DFT results

cubic BAs, Bi replacing B, in its lowest form at each charge / HSE06 (remark: not checked against measurements) / relaxation volume for q = +1, EF at the VBM 28.5 Å^3 / relaxation volume in charge state +1 with the Fermi level at the conduction band minimum 27.4 Å^3 / rate of change of the formation energy with equibiaxial tensile strain in (001), charge +1, Fermi level at the top of the valence band -395 meV/% / dE^f/dε under [110] uniaxial tension, charge state +1, EF = EV -194 meV/%
zinc-blende GaP, Se replacing P, in its lowest form at each charge / r²SCAN (remark: not checked against measurements) / relaxation volume for q = +1, EF at the VBM 7.8 Å^3 / relaxation volume in charge state +1 with the Fermi level at the conduction band minimum 4.7 Å^3 / rate of change of the formation energy with equibiaxial tensile strain in (001), charge +1, Fermi level at the top of the valence band -49 meV/% / dE^f/dε under [110] uniaxial tension, charge state +1, EF = EV -24 meV/%
β-Ga₂O₃, Hf replacing Ga complexed with a vacant Ga site, in its lowest form at each charge / r²SCAN (remark: not checked against measurements) / relaxation volume for q = -2, EF at the VBM 8.8 Å^3 / relaxation volume in charge state -2 with the Fermi level at the conduction band minimum -5.6 Å^3 / rate of change of the formation energy with equibiaxial tensile strain in (001), charge -2, Fermi level at the top of the valence band -56 meV/% / dE^f/dε under [100] uniaxial tension, charge state -2, EF = EV -88 meV/%
monoclinic ZrO2 (P21/c), Ga on Zr's site next to interstitial F, in its lowest form at each charge / r²SCAN (remark: not checked against measurements) / relaxation volume for q = -2, EF at the VBM -1.6 Å^3 / relaxation volume in charge state -2 with the Fermi level at the conduction band minimum -1.9 Å^3 / rate of change of the formation energy with equibiaxial tensile strain in (001), charge -2, Fermi level at the top of the valence band 95 meV/% / dE^f/dε under [100] uniaxial tension, charge state -2, EF = EV 41 meV/%